Crystal & Space group & Theory & Magnetic moment per atom [μ_B/atom] \\
\hline
NbRuO4 & Cmmm, #65 & LDA & 0.00 \\